{"compound": "AlGa2InSb4", "space_group": "C2/m", "method": "HSE06 hybrid DFT", "enthalpy of formation [eV per atom]": 0.05}
{"compound": "O2Si", "space_group": "C222_1", "system": "uniaxially strained by +4.5% along [001], zero transverse strain", "observed": "unstrained O2Si (amorphous): band gap 8.9 eV (approximate)", "method": "PBEsol0", "remark": "doubtful: the cell's symmetry or starting geometry may have kept it from a lower structure", "theoretical energy gap [eV]": 8.11}
{"compound": "AsBa", "space_group": "P-6m2", "method": "DFT (PBEsol)", "incompressibility [GPa]": 36}
{"compound": "Ba2CaZn3O3S3", "space_group": "R3", "system": "-4.5% biaxial strain in the (0001) plane", "method": "MACE-MPA-0 (machine-learned potential)", "volume per atom [A^3/atom]": 19.5}
{"compound": "Al3Ge", "space_group": "Fm-3m", "method": "PET-OMat-S (machine-learned potential)", "remark": "doubtful: the cell is unstable against strain in DFT", "single-crystal elastic constant C11 [GPa]": 36.40, "single-crystal elastic constant C12 [GPa]": 76.75, "single-crystal elastic constant C44 [GPa]": 12.06}
{"compound": "ordered SnS1.5Te0.5", "space_group": "P3m1", "method": "HSE06 hybrid DFT", "mean density of states in a window of roughly ±0.2 eV centred on E_F [states/eV per atom]": 0.158}
{"compound": "Al3Ba2InO8", "space_group": "P3", "method": "DFT (PBEsol)", "electron effective mass m* [m_e]": 0.46}
{"compound": "Ba2CaH6", "space_group": "Fm-3m", "method": "r2SCAN+D3(BJ)", "remark": "without LO-TO splitting", "top zone-centre optical mode [cm^-1]": 1227}